| compound | space group | method | ε_2 at 0.5 eV excluding the intraband (Drude) term | ε_2 at 0.75 eV excluding the intraband (Drude) term | ε_2 at 1 eV excluding the intraband (Drude) term | ε_2 at 1.25 eV excluding the intraband (Drude) term | ε_2 at 1.5 eV excluding the intraband (Drude) term | ε_2 at 2 eV excluding the intraband (Drude) term |
|---|---|---|---|---|---|---|---|---|
| orthorhombic Pd2TmGe | #62 | r²SCAN | 45 | 36 | 27 | 26 | 25 | 23 |